DFT results

1. reaction Ta((CH3)3CN)(N(CH3)2)2(NH2)* → Ta((CH3)3CN)(N(CH3)2)2(NH)* + H* on N-terminated ε-TaN(10-11): optB88-vdW//rev-vdW-DF2 (remark: this method puts whole depositions too far uphill) reaction energy at infinite separation of the adsorbed species -1.14 eV
2. amorphous Al2O3 with 7.2 OH/nm², reaction O-H* + HfCp2Cl2 → O-Hf(C5H5)2Cl* + HCl (HfCp2Cl2 = dichlorobis(cyclopentadienyl)hafnium), 1.11 nm² cell: optB88-vdW//r²SCAN+rVV10 (remark: not checked against measurements; one patch of a glass that a learned potential made; the slab has a lower form) reaction energy with the products still adsorbed, referenced to the separated reactants -1.08 eV, overall reaction energy, separated reactants to separated products -0.79 eV, energy of desorption of the volatile product 0.29 eV
3. bare Cu(111) surface, reaction MoO2Cl2 → MoO2Cl* + Cl* at a full inhibitor layer of butylphosphonic acid (bound by BuPO3H2 → PC4H10O3* + ½ H2; 5.4 per nm²), 1.48 nm² cell: rev-vdW-DF2//r²SCAN+rVV10 (remark: not checked against measurements; includes a rearrangement of the surface; the inhibitors move aside, over an unknown barrier) reaction energy with the products still adsorbed, referenced to the separated reactants 0.89 eV
4. elementary step RhF6* + AlCl3* → RhF5* + AlCl3F* on Al/Rh-terminated RhAl(110): rev-vdW-DF2 (remark: this method puts whole depositions too far uphill) reaction energy at infinite separation of the adsorbed species -3.80 eV